Calculated properties

compound  symmetry  system  theory  result
CuCd2GaS4  I-42m  -  DFT-HSE06  formation energy -0.71 eV/atom
As₃GeTe₄Y₈  R3̄m  Se_Te defect (site 1 of 2), 1 in 8  DFT (LDA)  density of states within about 0.4 eV of the Fermi level 0.334 states/eV per atom
CCaO₃-IIIb  P1̄  (1 0 0) surface, 8.7 Å film  DFT-r2SCAN  ionization potential 5.93 eV
Cl₆Cs₂Os  Fm3̄m  -  DFT-PBEsol  density of states within about 0.4 eV of the Fermi level 0.459 states/eV per atom; spin polarisation near the Fermi level -88.38 %; largest spin moment on one atom 1.415 μB
Ir₂Mo₅Nb  P4̄m2  Ti_Mo defect (site 1 of 2), 1 in 20  DFT-r2SCAN  substitution energy -1.20 eV
Ru3Co2Ni  P3m1  -  DFT-PBEsol  magnetic moment 0.61 μB/atom
Hf5SSe9  Cm  -  OFR2  hole mass (harmonic mean over directions) 0.582 m_e
InScSe₂  R3m  -  DFT-PBEsol  lowest optical phonon at the zone centre (negative if imaginary) 50.29 cm⁻¹